{"formula": "Si(100)-(2×1):H with one H per dimer atom versus amorphous SiO2 with 4.1 OH nm⁻²", "case": "initial uptake of tricarbonyl(trimethylenemethane)ruthenium after the inhibitor trimethoxy(propyl)silane (100 Pa; a layer with a one-molecule gap in each cell wherever it stays), precursor at 10 Pa", "xc": "transition-state theory on rev-vdW-DF2//r2SCAN+rVV10 (no better than guessing on published processes)", "remark": "this method missed its lab check on sticking probabilities; first steps on ideal surfaces, not a film's selectivity; one patch of a glass that a learned potential made; the reference surface relaxed to a lower form; the slab has a lower form; this approach missed its lab check on selectivity; uptake on H-terminated Si is rough", "log10 of the uptake rate on H-terminated Si normalized to that on SiO2 at 150 °C": -8.9}